Within r²SCAN molecular dynamics, a recoiling Si atom in Si (Fd-3m) (bonded to 4 Si, 144-atom cell at 0 K, kicked along [-0.46 -1 -0.53], 60° from pointing at a bonded neighbour, on a line that passes 0.8 Å from the Si atom 4.4 Å ahead, one trajectory after a recoil of 13.1 eV) (remark: from the last frame, without relaxing) is found to have a number of Si lattice sites left unoccupied of 1, a residual misplaced atom count (interstitial, shifted or anti-site) of 1, a number of atoms relocated to another lattice site of their own species of 1 and a final distance of the primary recoil atom from its original lattice site of 4.9 Å.